Computed values

Crystal	Symmetry	Method	Energy of formation [eV/atom]
Sc3InN4	Pm-3m	DFT-r2SCAN	-1.57
LaCo2AlO5	Cmcm, #63	r2SCAN+U	-2.45
Ba2BiFeO6	Fm-3m, #225	r2SCAN+U	-2.18
Li8Ti5Mn3Co8Ge8	I-43m, #217	DFT-r2SCAN	-0.37
Ni2Sn3O8	R-3m, #166	r2SCAN+U	-1.54
SmAgUO5	P2_1/c, #14	DFT-r2SCAN	-2.88
Cu2GeMoO6	P-1, #2	DFT-r2SCAN	-1.51
KAg2F6	P4/m	DFT-r2SCAN	-1.71
La2Fe3Sn5	P2	DFT-r2SCAN	-0.38
YFeSc2O6	Ibca, #73	r2SCAN+U	-3.32
Sc2SbTe5	I4/mmm	r2SCAN+rVV10	-0.66
Mn2CrSbS6	C2/c, #15	r2SCAN+rVV10	-0.77